Simulation summary

Ag2HgSnTe2Se2 in C2, (100) surface, ending in half a plane of Ag over Te; r2SCAN+rVV10; outward relaxation of surface Ag atoms relative to the slab center: -1.32 angstrom